Calculated properties

| crystal | symmetry | system | method | remark | result | experimental value |
|---|---|---|---|---|---|---|
| In2TiO5 | Pnma | temperature: 300 | DFT-HSE06 | - | lattice thermal conductivity along c at 300 K by the Boltzmann equation in HSE06 4.12 W/(m K) | - |
| Zr2TiC3 | P-3m1 | - | phonons alone in r2SCAN, at 300 K | - | mean free path of electrons at 300 K in r2SCAN, with any correction for spin-orbit coupling 18.5 nm; phonon-limited resistivity at 300 K in r2SCAN, with any correction for spin-orbit coupling 17.45 μΩ cm | - |
| tetragonal Ge1 Hg1 K2 Se4 | I-42m | - | HSEsol | - | volume 27.0 Å³ per atom | - |
| alpha-BaZn2As2 | - | - | r2SCAN+rVV10 | - | shear modulus 36 GPa; Young's modulus 91 GPa | - |
| orthorhombic Bi2 Ca1 O9 Ta2 | Cmc21 | - | DFT-HSE06 | - | formation energy -2.43 eV per atom | - |
| TlBrF | Pm | - | DFT-r2SCAN | - | formation energy -1.36 eV per atom | - |
| monoclinic Fe2 Ni5 Zr2 | C2/m | (130) slab | DFT-r2SCAN | - | surface energy 2.32 J/m² | - |
| monoclinic ordered AgGa0.5Al0.5O2 | C2/m | - | DFT-r2SCAN | - | formation energy -1.80 eV per atom | - |
| monoclinic Ca2 Li1 Nb3 O10 | P21/c | - | DFT-HSE06 | - | calculated band gap 3.77 eV | - |
| trigonal Ba1 Ca2 Mg1 O8 Si2 | P-3 | - | DFT-HSE06 | - | formation energy -3.10 eV per atom | - |
| tetragonal Hg2 Si1 Te4 | I-4 | - | r2SCAN+rVV10 | - | density 6.96 g/cm³; energy above competing phases -20 meV/atom; cohesive energy 2.48 eV/atom | - |
| monoclinic B4 Cs2 O9 Si1 | C2 | - | DFT-r2SCAN | - | density 3.51 g/cm³; energy above competing phases -10 meV/atom; cohesive energy 6.19 eV/atom | - |
| FeCo6Ga5 | Cmmm | (010) surface | DFT-r2SCAN | - | work function 4.75 eV | - |
| orthorhombic Ga1 Li1 Mg2 Se4 | Pmn21 | temperature: 900, bands: hse06, carriers: holes, doping: 19 | strained cells' stresses (r2SCAN+rVV10) | - | longitudinal modulus, as AMSET was given it 68 GPa | - |
| tetragonal Fe1 Ge1 Mg1 | P4/nmm | - | DFT-r2SCAN | - | volume 16.0 Å³ per atom | - |
| monoclinic As1 Sc3 Te3 | P21/m | - | DFT-HSE06 | without scattering by electrons | lattice thermal conductivity along a at 300 K by the Boltzmann equation in HSE06 2.75 W/(m K); lattice thermal conductivity along b at 300 K by the Boltzmann equation in HSE06 5.37 W/(m K); lattice thermal conductivity along c at 300 K by the Boltzmann equation in HSE06 2.86 W/(m K); mean lattice thermal conductivity with one isotope of each element at 300 K by the Boltzmann equation in HSE06 3.73 W/(m K); lattice thermal conductivity in its best direction at 300 K by the Boltzmann equation in HSE06 5.37 W/(m K) | - |
| monoclinic Bi1 S3 Sc1 | P21/m | temperature: 300 | Boltzmann equation in the hybrid HSE06+D3 | - | mean lattice thermal conductivity at 300 K by the Boltzmann equation in HSE06 5.25 W/(m K); lattice thermal conductivity in its worst direction at 300 K by the Boltzmann equation in HSE06 1.82 W/(m K); ratio of the best direction's lattice thermal conductivity to the worst's at 300 K by the Boltzmann equation in HSE06 4.40; mean width of the phonons, as a share of their frequency, at 300 K by the Boltzmann equation in HSE06 1.62 %; share of the lattice thermal conductivity that is tunnelling between modes at 300 K by the Boltzmann equation in HSE06 3.19 % | - |
| orthorhombic C4 Cr1 Sc3 | Immm | - | r2SCAN+rVV10 | - | volume 11.5 Å³ per atom | - |
| tetragonal Ba1 Bi1 F1 Mn1 | P4/nmm | - | DFT-r2SCAN | - | largest atomic moment 4.29 μB; magnetisation 0.00 T; lead of parallel spins over the best other order -283 meV per magnetic atom | - |
| tetragonal Au1 Dy5 Tl4 | P4/mmm | - | DFT-r2SCAN | 4f moments left out; the magnetic order is undecided | net magnetic moment 0.04 μB per atom | - |
| monoclinic As1 Rh1 Sb1 | P21/c | - | DFT-HSE06 | - | calculated least direct gap 0.74 eV | band gap = 0.4 eV (ceramic, 300 to 500 K, approximate thermal gap, sintered sample, resistivity vs temperature) |
| orthorhombic In1 La3 Te6 | Pnnm | - | r2SCAN+rVV10 | - | formation energy -1.51 eV per atom | - |
| triclinic B4 Mg3 Mn5 O16 | P1 | - | DFT-HSE06 | - | calculated least direct gap 1.95 eV | - |
| tetragonal Ga2 Si1 Te1 | I-42d | - | Boltzmann equation in r2SCAN | - | share of the lattice thermal conductivity that is tunnelling between modes at 300 K by the Boltzmann equation in r2SCAN 0.86 %; ratio of the best direction's lattice thermal conductivity to the worst's at 300 K by the Boltzmann equation in r2SCAN 1.12; lattice thermal conductivity in its worst direction at 300 K by the Boltzmann equation in r2SCAN 10.89 W/(m K); mean width of the phonons, as a share of their frequency, at 300 K by the Boltzmann equation in r2SCAN 0.58 %; mean lattice thermal conductivity at 300 K by the Boltzmann equation in r2SCAN 11.78 W/(m K) | - |